DFT results

B2NP [P-4m2]; DFT-PBEsol (remark: doubtful); εs: 10.5
wolframite-type ScTaO4 [P2/c], -3% uniaxial strain along [010]; DFT-r2SCAN (remark: without LO-TO splitting); highest-frequency Γ mode without LO–TO splitting: 838 cm^-1
orthorhombic SnGeSi2O8 [Cmmm, #65]; HSEsol; theoretical lowest direct bandgap: 4.574 eV
monoclinic BaAgSbSe3 [P21/m, #11]; DFT-PBEsol; electron effective mass m*: 0.26 m_0
cubic Ca4Ni [Pm-3m, #221]; DFT-HSE06; mean atomic volume: 35.4 A^3/atom
orthorhombic HgCd3Se2Te2 [Cmm2, #35]; DFT-PBEsol; mean atomic volume: 31.2 A^3/atom
tetradymite-type Bi2Te2Se, uniaxial strain ∥ [1-100]: +1.5%; HSE06+D3(BJ); mean atomic volume: 30.7 A^3/atom
monoclinic Zn2SnSe2S2 [C2, #5]; DFT (LDA); transverse acoustic velocity vT in polycrystalline form: 2.273 km s⁻¹; elastic-constant Debye temperature TD: 266.2 K